beta-Ge3N4 by GGA-PBEsol → formation energy -0.24 eV/atom; vs observed: Ge3N4 (phase not stated): formation enthalpy -65.3 kJ/mol (298 K)
rhombohedral LaBiFe2O6 (R3), +2% (0001) biaxial strain, out-of-plane dimension fixed by GGA-PBE → largest spin moment on one atom 3.732 μB, mean in-plane stress, positive in tension 6.243 GPa